formula	symmetry	case	theory	computed smallest valence-to-conduction band gap at the same k-point [eV]	experiment
wurtzite cadmium monosulfide	P6_3mc	uniaxial [0001] strain of +2.4%	HSE06@PBE	2.041	unstrained CdS (P63mc): band gap 2.4 eV (bulk)
moissanite-6H (carborundum)	-	P63mc configuration 1 prior to optimization	rev-vdW-DF2	3.154	SiC (cubic, F-43m): smallest direct gap 6.0 eV (300 K)
beta-Hg2MoO4	P21/c	+2.4% uniaxial strain along [001]	HSE06@PBE	2.943	-
lithium metathiogermanate	Cc	[001], [010] shear strain component = +2.25%	HSE06@PBE	3.406	-
ZnHgS2	P-4m2	uniaxial [100] strain of -0.75%	DFT-PBEsol	0.426	-
Sr2TiSnO6	P4/mmm	lattice fixed to that of Ba2TiSnO6	rSCAN	2.605	-
KMnBi	P4/nmm	-	DFT (LDA)	0.503	-
SnPtS4	P3m1	uniaxial [11-20] strain of -2.4%	GW (G0W0@LDA)	2.105	-